Simulation summary

Within r2SCAN0, PbCuF6 in P-1 is found to have a calculated widest gap near the Fermi level of 2.718 eV, a calculated gap between filled and empty levels of 2.718 eV and a largest spin moment on one atom of 0.892 μB.
Sn substituting for Zr in SrZrGeO5 in C2/c (1 in 4) was studied in HSE06 hybrid DFT, where its substitution energy equals 5.66 eV.
Within MS-PBEl, Se_{Te} (site 2 of 2) in Pd3RhTe6 in R3 (site fraction 1/18) is found to have a density of states within about 0.4 eV of the Fermi level of 0.528 states/eV per atom.
Within HSE06 hybrid DFT, the (11-20) surface of CrCdTlCl6 in P312 (9.7-Å-thick slab) is found to have a calculated band gap of 3.02 eV.
The (0001) surface of quartz (SiO2) in P3221 (5.5-Å-thick slab) was studied in PBEsol+D3(BJ), where its ionization potential equals 8.26 eV. Experiment gives SiO2 (amorphous) an ionisation energy of 9.4 eV.
A thin film exposing the (100) face of Co3W (~8 Å thick ({0001} of the parent hexagonal lattice), outermost Co replaced by Ir) was studied in r2SCAN meta-GGA, where its density of states within about 0.2 eV of the Fermi level equals 0.757 states/eV per atom, its spin polarisation near the Fermi level equals -27.43 % and its largest spin moment on one atom equals 1.389 μB.
Within HSE06 hybrid DFT, the (11-20) surface of HgAsP in P3m1 (5.2 Å film) is found to have a calculated smallest direct gap of 1.373 eV.
Within r2SCAN meta-GGA, Ag substituting for Ni (9-fold site) in Mg3TiNi4 in P4/mmm (1 in 16) is found to have a substitution energy of 0.89 eV.
Within MS-PBEl, the (110) surface of HfPdAgAl in F-43m (9.1 Å film) is found to have a density of states within about 0.2 eV of the Fermi level of 0.563 states/eV per atom.
Within MACE-MPA-0 (machine-learned potential), ZnBeMgTe3 in P3m1 is found to have a bulk modulus of 51 GPa.
Within DFT (PBEsol), a thin film exposing the (11-20) face of Ni2Pt2CoSi4 (roughly 8 Å in thickness, outermost Co sites occupied by Ru) is found to have a mean distance to the nearest neighbour of 2.289 Å, a height between the outermost atoms of 6.302 Å and a distance from a replaced site to the nearest atom of the rest of the film of 2.309 Å.
Within PET-OMAD-S (machine-learned potential), Ca4Sb2N in I4/mmm is found to have a lowest optical phonon at the zone centre (negative if imaginary) of 75.79 cm⁻¹.
Within HSE06 hybrid DFT, Ag_{Ni} (next to 9 Ni and 3 Si) in Ni5Si in P-62m (site fraction 1/30) (remark: doubtful: it includes the strain energy of another functional's geometry) is found to have a substitution energy of 1.38 eV.
BiY4Mg3 in R-3m was studied in DFT (PBEsol), where its density of states within about 0.2 eV of the Fermi level equals 0.774 states/eV per atom, its shear modulus (Hill average) equals 23.20 GPa, its Young's modulus (Hill average) equals 60.06 GPa, its elastic constant C11 equals 94.90 GPa, its elastic constant C12 equals 32.53 GPa and its elastic constant C13 equals 18.48 GPa.
Mg_{Zn} in ZnBa2Si3 in Fmmm (site fraction 1/4) was studied in HSE06 hybrid DFT (remark: doubtful: it includes the strain energy of another functional's geometry), where its substitution energy equals 0.48 eV.
Within r2SCAN meta-GGA, Cu4Sn3Pb5 in P-43m is found to have a bulk modulus of 60 GPa.
Within r2SCAN meta-GGA, Pb2SeTe in P2/m is found to have a lattice constant a of 7.774 Å, a lattice constant b of 4.494 Å and a lattice constant c of 11.02 Å.
A neutral In vacancy (site 1 of 2) in In3GaSb4 in P-4m2 (32-atom cell, from the pure elements) was studied in r2SCAN meta-GGA (remark: doubtful), where its formation energy equals 2.38 eV.
The (101) surface of Ba5Sr4Mg in P4/mmm (12.9 Å film) was studied in r2SCAN meta-GGA, where its mean distance to the nearest neighbour equals 4.116 Å, its distance between the film's outermost nuclei equals 13.19 Å and its shortest distance between two atoms equals 3.756 Å.
Mn2ScC2 in Fddd was studied in r2SCAN+rVV10, where its volume equals 10.5 Å³/atom.
Within HSE06 hybrid DFT, the (11-20) surface of AlMoN2 in P3m1 (6.0-Å-thick slab) is found to have a calculated smallest direct gap of 0.879 eV.
Within r2SCAN meta-GGA, P_{C}^× (site 2 of 2) in Ti5C3P2 in R-3m (supercell size: 40 atoms) is found to have a density of states within about 0.4 eV of the Fermi level of 0.384 states/eV per atom.
The (001) surface of SnNb in Cmcm (11.1-Å-thick slab) was studied in r2SCAN+SOC, where its density of states within about 0.2 eV of the Fermi level equals 0.524 states/eV per atom.
rock-salt HgTe in Fm-3m was studied in WC, where its calculated band gap equals 0.00 eV. As measured, HgTe (F-43m) has a band gap of 0.0 eV (300 K).